crystal  system  theory  remark  binding energy of occupied level 13 (counted from the highest, with levels of like energy grouped) [eV]  binding energy of occupied level 14 (counted from the highest, with levels of like energy grouped) [eV]  binding energy of occupied level 15 (counted from the highest, with levels of like energy grouped) [eV]  binding energy of occupied level 16 (counted from the highest, with levels of like energy grouped) [eV]  binding energy of occupied level 17 (counted from the highest, with levels of like energy grouped) [eV]  binding energy of occupied level 18 (counted from the highest, with levels of like energy grouped) [eV]
gaseous Ru(allyl)Br  name: (allyl)bromoruthenium  G0W0@ωB97X-D3(BJ)//ωB97X-D3(BJ)  not checked against measurements  12.3  12.4  14.1  14.7  15.6  17.3